Q: What does GGA-PBEsol give for rhombohedral Sr2EuSbO6 [R-3, rhombohedral]?
A: The Hubbard-I f-to-conduction-band excitation energy is 7.9 eV.

Q: What does GGA-PBEsol give for KNaEuNbO5 [P4/nmm]?
A: The Hubbard-I f-to-conduction-band excitation energy is 8.3 eV.

Q: What does GGA-PBEsol give for tetragonal europous sulfate (EuSO4) [I41/a, tetragonal]?
A: The Hubbard-I f-to-conduction-band excitation energy is 3.4 eV.

Task: estimate the GGA-PBEsol result for tetragonal samarium gallium germanide (SmGaGe) [I41md, tetragonal].
Answer: Hubbard-I f-to-conduction-band excitation energy 5.9 eV

Task: estimate the GGA-PBEsol result for B-type ytterbium sesquioxide.
Answer: Hubbard-I f-to-conduction-band excitation energy 7.2 eV

Q: What does GGA-PBEsol give for triclinic europium trihydroxide (Eu(OH)3) [P-1, triclinic]?
A: The Hubbard-I f-to-conduction-band excitation energy is 8.4 eV.

Task: estimate the GGA-PBEsol result for tetragonal rubidium ytterbium lutetium fluoride (RbYbLuF6) [I4mm, tetragonal].
Answer: Hubbard-I f-to-conduction-band excitation energy 2.6 eV

Q: What does GGA-PBEsol give for rhombohedral barium thulium oxide (Ba3Tm2O6) [R-3c, rhombohedral]?
A: The Hubbard-I f-to-conduction-band excitation energy is 5.1 eV.